Calculated properties

a single Au adatom on Al(111) under 3% of biaxial tension
functional: r2SCAN+rVV10
shortest distance to an Al atom at the most stable adsorption site: 2.48 Å
adatom height at the lowest-energy site, relative to the outermost atom of the clean surface: 1.69 Å
Bader charge in the ground-state adsorption site: -1.47 e
magnitude of the adatom's Hirshfeld magnetic moment (spin only) at the lowest-energy site: 0.00 μ_B
ΔE_hcp-fcc: 0.041 eV